non-crystalline In–Ga–Zn oxide with [In]:[Ga]:[Zn] = 3:2:1, O atom (bonded to 2 Ga and 1 Zn; 3.41 Å from the defect) at an O vacancy (charge +2; the missing O was bonded to 1 In, 1 Ga and 2 Zn; nearest metals Ga at 2.3 Å, Zn at 2.3 Å, Zn at 2.5 Å, In at 2.6 Å and Zn at 3.1 Å) / DFT-r2SCAN (remark: not checked against measurements; a learned potential made the glass; without the cell's charged background, about 0.2 eV higher per unit of positive charge; with the core hole its sign may differ) / initial-state O 1s binding-energy shift (relative to its element's mean in the defect-free film) -0.09 eV / initial-state O 1s binding-energy shift (relative to the same atom without the defect) -0.14 eV